Ge$_{10}$SiCP$_{12}$, two-dimensional structure by PBEsol → ΔH$_{f}$ 0.08 eV/atom
tetragonal silver indium selenide by PBEsol → ΔH$_{f}$ -0.37 eV/atom [observed: formation enthalpy -0.6265 eV/atom]
YRe$_{2}$GeC in Cmcm by MACE-MPA-0 (machine-learned potential) → ΔH$_{f}$ -0.34 eV/atom
AuHg$_{3}$SO in Pmm2 by rSCAN (remark: doubtful: it includes the strain energy of another functional's geometry) → ΔH$_{f}$ -0.04 eV/atom
Sb$_{3}$GaSe$_{2}$Te$_{4}$ in Cm, two-dimensional structure, 1 ML by PBE+D3(BJ) → ΔH$_{f}$ -0.11 eV/atom
HfPtSe2Te2 in Pm, sheet, 1 layer by PBE+D3(BJ) → ΔH$_{f}$ -0.52 eV/atom
HfSn$_{3}$S$_{5}$Se$_{2}$Te in P1 by PBE → ΔH$_{f}$ -0.55 eV/atom
SrHf5 in P2/m by r2SCAN → ΔH$_{f}$ 0.40 eV/atom
ordered Sn$_{0.5}$Ge$_{0.5}$Se in Pmc2$_{1}$ by rSCAN (remark: doubtful: it includes the strain energy of another functional's geometry) → ΔH$_{f}$ -0.30 eV/atom
ordered Hf$_{0.5}$Ti$_{0.5}$N in Pmmn by PW91 (remark: doubtful: it includes the strain energy of another functional's geometry) → ΔH$_{f}$ -1.76 eV/atom
rhombohedral perovskite BiAlO$_{3}$ by PBEsol → ΔH$_{f}$ -2.21 eV/atom
W$_{2}$MoTeO$_{12}$ in P1 by PBEsol → ΔH$_{f}$ -1.77 eV/atom